Computed values

## a-InGaZnO₄ cooled at a rate of 270 × 10¹² K/s, O atom (neighbours Ga at 1.89 Å (which has 4 O), In at 2.08 Å (3 O), In at 2.17 Å (5 O); 3.21 Å from the defect) at an O vacancy holding one H (charge 0; as H on metal; the missing O was bonded to 2 In, 1 Ga and 1 Zn; nearest metals Ga at 1.8 Å, Zn at 2.0 Å, In at 2.3 Å, In at 3.6 Å and In at 3.7 Å)
LAK on r2SCAN geometries results
remark: not checked against measurements; a learned potential made the glass; this form is never the stable one in HSE06
isotropic component of the ¹⁷O hyperfine tensor: -68.4 MHz
¹⁷O hyperfine tensor eigenvalue closest to zero: -56.5 MHz
¹⁷O HFC tensor principal value of intermediate magnitude: -57.1 MHz
largest-magnitude principal value of the ¹⁷O hyperfine tensor: -91.4 MHz

## non-crystalline In–Ga–Zn oxide with [In]:[Ga]:[Zn] = 1:2:1, O atom (neighbours Zn at 1.91 Å (which has 4 O), Zn at 1.92 Å (4 O), Zn at 1.94 Å (3 O); 2.69 Å from the defect) at an O vacancy with one H 3.4 Å away (charge 0; as H on metal; the missing O was bonded to 1 In, 2 Ga and 1 Zn; the metals nearest to the vacant site are In at 1.8 Å, Zn at 2.0 Å, Ga at 2.5 Å, Ga at 3.2 Å and Ga at 3.3 Å)
DFT-r2SCAN results
remark: not checked against measurements; a learned potential made the glass; this form is never the stable one in HSE06
isotropic component of the ¹⁷O hyperfine tensor: -50.0 MHz
¹⁷O hyperfine tensor eigenvalue closest to zero: -38.1 MHz
¹⁷O HFC tensor principal value of intermediate magnitude: -38.3 MHz
largest-magnitude principal value of the ¹⁷O hyperfine tensor: -73.5 MHz